Simulation summary

polar Pca2₁ ZrO$_{2}$ with cation-site fractions of 6.25% Sc and 6.25% Ta, no applied stress, one SQS realization with cell contents Zr$_{28}$Sc$_{2}$Ta$_{2}$O$_{64}$ by HSE -> mean static k value at fixed strain 25.0, clamped static relative permittivity along a (long axis) 21.1, static dielectric tensor component ε$_{22}$ at constant strain 27.1, static dielectric constant parallel to the polarization axis c at constant strain 26.7
amorphous In-Ga-O with In:Ga = 2:1, In atom (bonded to 6 O; 3.49 Å from the defect) at interstitial H (charge -1; as a hydroxyl; nearest metals Ga at 2.4 Å, In at 2.5 Å, Ga at 2.6 Å, In at 2.6 Å and In at 2.7 Å) by HSE06 on r2SCAN geometries (remark: such values missed their lab check, which had only other elements; a learned potential made the glass; metals trap two of the electrons, and in HSE06 such forms are almost never as stable as charge +1) -> nuclear quadrupole interaction constant C_Q(¹¹⁵In) -238 MHz
clean alpha-Al$_{2}$O$_{3}$ (0001), ordered monolayer of the phosphonic acid C12H27O3P (R-PO(OH)2 → RPO3H* + H*, R = dodecyl, H* on a surface anion), coverage 2.56 molecules nm⁻², 1 per surface cell by r2SCAN+rVV10 on rev-vdW-DF2 geometries (remark: not checked against measurements; protons moved, so the layer isn't quite the equation's product; includes a rearrangement of the surface) -> reaction energy per molecule relative to the uncoated surface and gas-phase molecules (negative = favorable) -5.40 eV
amorphous Ga-Zn-O with Ga:Zn = 1:1, O atom (bonded to 1 Ga and 2 Zn; 3.45 Å from the defect) at an O vacancy holding one H (charge +1; as H on metal; the missing O was bonded to 2 Ga and 2 Zn; nearest metals Ga at 1.8 Å, Zn at 2.0 Å, Ga at 2.5 Å, Zn at 2.7 Å and Zn at 2.9 Å) by HSE06 on r2SCAN geometries (remark: such values missed their lab check; a learned potential made the glass) -> NQCC C_Q for ¹⁷O 4.94 MHz
Heusler Ni$_{2}$TaGa, crystal structure from r2SCAN by r2SCAN + spin-orbit coupling (remark: the lattice has imaginary phonons at 295 K in one or more functionals) -> ballistic conductance per unit area across the (001) plane 0.586 ×10¹⁵ S/m², ballistic conductance per unit area across the (110) plane 0.609 ×10¹⁵ S/m², ballistic conductance per unit area across the (111) plane 0.636 ×10¹⁵ S/m²
methylated a-SiO$_{2}$ slab modeling SiOCH, bearing 2.8 Si-CH$_{3}$ groups and 1.4 OH groups per nm², reaction O-H* + Hf(NO3)4 → O-Hf(NO3)3* + HNO3, 1.45 nm² periodic slab, gas held at 10 Pa by transition-state theory on HSE06-D3(BJ)//r2SCAN+rVV10 (remark: r2SCAN+rVV10 missed its lab check on sticking probabilities; one patch of a glass that a learned potential made; other bonds change too; the product isn't quite the equation's; the saddle covers only an earlier part of the step; the slab may have a lower form) -> log10(r$_{net}$ / s⁻¹) per site at 150 °C, competing reactions neglected 3.3, log10(r$_{net}$ / s⁻¹) per site at 250 °C, competing reactions neglected 2.1, log10(r$_{net}$ / s⁻¹) per site at 350 °C, competing reactions neglected 1.3, log10(r$_{net}$ / s⁻¹) per site at 450 °C, competing reactions neglected 0.8
SrAu2Sn2 [P4/nmm], r2SCAN structure by GGA-PBEsol -> a-axis ρ₀λ figure of merit in the constant-mean-free-path approximation 13.4 ×10⁻¹⁶ Ω m², ρ₀λ product along c (constant mean free path approximation) 23.3 ×10⁻¹⁶ Ω m², ρ×λ figure of merit (constant mean free path, from the isotropic average of the conductivity tensor) 15.6 ×10⁻¹⁶ Ω m²
otherwise H-covered Si(001)-2×1, band of the antisymmetric Si-H stretch of SiH2 bonded to Ge and Si (one mode per cell) at the reacting site after the step Si2H6(g) → Si2H5* + H* (at the two atoms of one dimer (bare Si and bare Ge)), 2.4 nm² cell by GGA-PBEsol (remark: the product may have lower forms) -> mean bond length ⟨r⟩ of the stretching bonds 1.501 Å
Zr$_{5}$Sn$_{3}$Se [P6$_{3}$/mcm, No. 193], crystal structure from r2SCAN by r2SCAN + Boltzmann transport with a constant mean free path (remark: this method missed its lab check; the mean Hall coefficient's sign depends on the scattering that is assumed; the bands' parts of the mean Hall coefficient nearly cancel, so unequal scattering could change even its sign; so anisotropic that a polycrystal's value can lie far from the mean) -> ordinary Hall coefficient for B ∥ a and ω$_{cτ}$ ≪ 1 at 295 K (R$_{H}$ < 0 for electrons) 1.79 ×10⁻¹⁰ m³/C, low-field ordinary Hall coefficient R$_{H}$ at 295 K for B ∥ c -8.13 ×10⁻¹⁰ m³/C, direction-averaged ordinary low-field Hall coefficient R$_{H}$ at 295 K (negative for electrons) -1.52 ×10⁻¹⁰ m³/C
anatase TiO$_{2}$, germanium-on-titanium substitution by r2SCAN with HSE06 band edges + a polaron self-interaction correction (remark: the carriers may be the host's own; a charge may not be stable; the host's gap is unsure; the carriers probably lie mostly on the host's atoms) -> (2+/+) charge transition level above the VBM 0.50 eV, (2+/+) charge transition level below the CBM 3.14 eV
an isolated pair of neutral Sc and Tc atoms, lowest electronic state found, spin-unrestricted by scalar-relativistic r2SCAN -> ⟨S**2⟩ at r = 1.2 Å 0.00, ⟨S**2⟩ at r = 1.3 Å 0.00, ⟨S**2⟩ at r = 1.4 Å 0.00, ⟨S**2⟩ at r = 1.5 Å 0.00, ⟨S**2⟩ at r = 1.6 Å 2.01, ⟨S**2⟩ at r = 1.8 Å 2.02
cyclo[CCHCHCHCH]_ad → CHCHCHCHC_ad on the (321) surface of Mo by RPBE//rev-vdW-DF2 (remark: the barrier may be far too high, as the path may not begin at the reactant's lowest pose) -> activation energy from the adsorbed reactant 1.59 eV
gas-phase reaction Nb2F10 → 2 NbF5 by RPBE//PBE0-D3(BJ) (remark: not checked against measurements) -> ΔH$_{diss}$ at 298 K 10.9 kJ/mol
amorphous In-Ga-Zn oxide (In:Ga:Zn = 1:3:2), Zn atom (bonded to 4 O at 1.90 to 2.17 Å), defect-free, quenched sample 3 by r2SCAN with semicore states (remark: such values missed their lab check; a learned potential made the glass; the sign means little, as η is near 1) -> nuclear quadrupole coupling constant C_Q of ⁶⁷Zn -24.5 MHz
beta-Ga$_{2}$O$_{3}$ [C2/m, No. 12], silicon-on-gallium substitution adjacent to a native oxygen interstitial, charge -1, on the Ga site with 4 O at 1.84 to 1.87 Å, atom: Ga with 5 O at 1.87 to 1.99 Å, 1.9 Å from the defect by r²SCAN -> ground-state partial charge on gallium from Bader analysis 1.95 e, change in Ga Bader charge relative to the perfect crystal 0.04 e
SnS-type GeSe monolayer, at +1% biaxial strain, in a form with the polar displacement turned along the zigzag axis, on the polar form's lattice by GGA-PBEsol (remark: not checked against measurements) -> energy relative to the polar phase 29.98 meV per 4-atom cell
Ti_Hf in the TiN(001)/m-HfO$_{2}$(010)/TiN(001) stack with 3.7 excess O per nm², in the m-HfO$_{2}$ dielectric, 3.2 Å from the terminating plane of the electrode at interface 1, first shell of 6 O, density per area 9.4×10¹³ cm⁻² by LAK (remark: one site in one model; only its sign was checked against measurements) -> electron injection barrier shift (positive = EWF increase) 0.02 eV
bare CoSi2(111), ending in a Si-Co-Si trilayer, C atom (in C4F5; bonded to 2 F and C, and to Si of the surface; one of 2 alike) of reacted hexafluorobutadiene (split into C4F5 (on Co and Si) and F (on Si)), coverage 0.91 per nm² by r2SCAN+rVV10 (remark: other products may be lower) -> shortest C-F bond distance 1.36 Å, d$_{max}$(C–F) 1.38 Å, bonded C–C distance 1.48 Å, C–Si bond length to the surface 1.95 Å, vertical distance above the highest heavy atom of the adsorbate-free surface 1.9 Å
non-crystalline In–Ga–Zn oxide with [In]:[Ga]:[Zn] = 4:2:3, O atom (bonded to 1 Ga and 2 Zn at 1.83 to 1.92 Å), pristine, quenched model 6 by r²SCAN (remark: such values missed their lab check; a learned potential made the glass) -> NQCC C_Q for ¹⁷O 3.58 MHz, η$_{Q}$ 0.38
the aqueous cleavage of the Si-Ge bond of Si(OSiH3)(GeH3)2-GeH3 (a cluster model of SiGe under its native oxide) by F⁻, 3 further explicit waters, etchant at 1 mol/L, an alternative to the lowest path found, associative path by LC-ωPBE-D3(BJ)/SMD//B3LYP-D4 (remark: this method missed its lab check; rough, as a constrained structure stands in for a saddle; ωB97M-V's barriers for Ge and SiGe are far above those from measured etch rates) -> ΔG‡ at 25 °C (maximum rise in G from the reactants or any prior minimum) 86.8 kJ/mol
monoclinic HfO$_{2}$ [P2$_{1}$/c, No. 14], tin-on-hafnium substitution, neutral charge state, defect density 1×10²⁰ cm⁻³ by PBEsol (partly with r2SCAN force constants) + T-matrix and Boltzmann transport (remark: the same calculation in r2SCAN missed its lab check; the host's anharmonic force constants fit less well than usual) -> average phonon-defect scattering rate at 1.5 THz due to force-constant changes only 0.96 ns⁻¹, average phonon-defect scattering rate at 2 THz due to force-constant changes only 3.8 ns⁻¹, average phonon-defect scattering rate at 3 THz due to force-constant changes only 13 ns⁻¹, average phonon-defect scattering rate at 4 THz due to force-constant changes only 11 ns⁻¹, average phonon-defect scattering rate at 6 THz due to force-constant changes only 10 ns⁻¹, average phonon-defect scattering rate at 8 THz due to force-constant changes only 22 ns⁻¹
amorphous-state HfF$_{4}$, ligand transfer F* + SiHCl(CH3)2 → Cl* + SiHF(CH3)2, which hands Cl to a top Hf atom (originally bonded to 6 F), lateral cell area of 1.39 nm² by transition-state theory on r2SCAN+rVV10 (remark: this method missed its lab check on barriers; one site of one small amorphous model) -> log10(rate/s⁻¹) per free site, from the gas at 1 Torr and 150 °C 2.2, log10(rate/s⁻¹) per free site, from the gas at 1 Torr and 250 °C 1.8, log10(rate/s⁻¹) per free site, from the gas at 1 Torr and 350 °C 1.6, log10 of the first-order rate constant in s⁻¹ for reaction of the adsorbed reactant at 150 °C 5.1, log10 of the first-order rate constant in s⁻¹ for reaction of the adsorbed reactant at 250 °C 6.5, log10 of the first-order rate constant in s⁻¹ for reaction of the adsorbed reactant at 350 °C 7.5
3C-SiC:Al (F-43m, 1.56% of Si sites, [Al] = 7.6×10²⁰ cm⁻³), neutral dopants arranged periodically, fixed undoped r2SCAN cell, without spin-orbit interaction by TASK on r2SCAN geometries (remark: the same calculation in HSE06 missed its lab check) -> calculated change in the gap between the host-like VBM and CBM on doping -0.027 eV
InGaZnO4 [P2/m], vacancy of Ga, Ga and Zn ordered in rows, charge 0, spin 1/2, about C1 symmetry, nucleus: In with 6 O at 2.12 to 2.34 Å, 2.34 Å from the atom with the most spin by HSE (remark: the state is in doubt; the isotropic part lacks core polarization) -> A$_{iso}$(¹¹⁵In) -39.1 MHz, ¹¹⁵In dipolar hyperfine coupling T (A∥ = A$_{iso}$ + 2T) 8.77 MHz
BPSG (Si$_{28}$B$_{6}$P$_{4}$O$_{75}$ model, Si:B:P = 14:3:2), reaction Si-O + H2 → Si-H + H-O of one molecule with one Si-O bond, local geometry of one site selected for a low transition state: Si–O 1.61 Å, Si–O–Si 149°, 4 O nearest neighbours at the attacked Si, 2 Si at the leaving O by rev-vdW-DF2 on r2SCAN+rVV10 geometries (remark: barely checked against measurements; the glass is a bond-switching model; other bonds change too; probably about 0.2 eV too low, to judge by coupled cluster on molecules) -> barrier height ΔE‡ relative to the infinitely separated molecule and glass 1.72 eV, reaction barrier measured from the molecule's most stable state beside the bond 1.53 eV
3C-SiC [F-43m, No. 216], platinum-on-carbon substitution, neutral charge state, defect density 1×10²⁰ cm⁻³ by r2SCAN + T-matrix and Boltzmann transport (remark: this method missed its lab check) -> κ$_{L}$ (300 K, boundary MFP 20 nm) 28.4 W/mK, κ$_{L}$ (300 K, boundary MFP 100 nm) 58.3 W/mK, κ$_{L}$ (300 K, boundary MFP 1000 nm) 85.9 W/mK
amorphous Si3N4 with 4.3 NH2 and 4.3 NH per nm², reaction [C4H11O3Si]* + Ru(tmm)(CO)3 → [C4H11O3Si]Ru(tmm)(CO)2* + CO (Ru(tmm)(CO)3 = tricarbonyl(trimethylenemethane)ruthenium) at a full inhibitor layer of butyltrihydroxysilane (bound by Si(nBu)(OH)3 + NH2* → SiC4H11O3* + NH3; 3.4 per nm²), less one molecule per cell,, 1.16 nm² cell by rev-vdW-DF2//r2SCAN+rVV10 (remark: not checked against measurements; its edge-sharing tetrahedra may be unusually reactive; one patch of a glass that a learned potential made; the reference layer relaxed to a lower form; the slab has a lower form) -> apparent activation energy relative to the separated reactants 1.23 eV, activation energy E$_{a}$ referenced to the adsorbed state 1.86 eV, ΔE$_{r}$ for forming the adsorbed products from the non-interacting reactants 0.95 eV, ΔE, separated reactants → separated products 0.97 eV
Ta [Im-3m, No. 229], unsupported Ø 0.49 nm nanowire with [111] axial orientation, made, 3 atoms per unit cell, T = 300 K, transport along the wire axis by PBEsol on rescaled r2SCAN geometries (remark: not checked against measurements; functionals differ widely on its moments) -> ballistic Landauer conductance 3.25 G₀, conductance per unit cross-section in the ballistic limit 1.35 ×10¹⁵ S/m², per-area ballistic conductance ratio (G/A)/(G/A)_bulk 0.749, (σ/τ)/(σ/τ)_bulk at equal constant τ 0.713, majority-spin fraction of the ballistic conductance 53 %
the reaction Ti(NH)Cl4* + H* → Ti(NH)Cl3* + HCl* on N/Ti-terminated TiN(100) by harmonic transition-state theory on r2SCAN+rVV10//rev-vdW-DF2 (remark: the same calculation in rev-vdW-DF2 missed its lab check on barriers; only an estimate, as no saddle converged; a reactant or product has no intact minimum) -> log10 of the forward rate constant in s⁻¹ at 200 °C, per site at unit coverages -5.3, log10 of the forward rate constant in s⁻¹ at 300 °C, per site at unit coverages -2.0, log10 of the forward rate constant in s⁻¹ at 400 °C, per site at unit coverages 0.3
system of two uncharged Br atoms in free space, energies in the center-of-mass system, collision at zero impact parameter, lowest state found by scalar-relativistic MP2 (remark: not checked against measurements) -> distance of closest approach at 1000 eV 0.615 Å
Nb$_{2}$N [P-31m, No. 162], interstitial aluminum atom by RPBE on r2SCAN geometries (remark: not checked against measurements; it pushes an atom of N off its site) -> E$_{sol}$(Al) vs. bulk Al 4.93 eV
gaseous CoH2F, name: fluorodihydridocobalt by ωB97M-V//ωB97X-D3(BJ) (remark: a ground state's spin is unsure; a species has a lower, rearranged form; a structure keeps a stray imaginary mode) -> energy change of the anion on relaxation from the neutral geometry -1.74 eV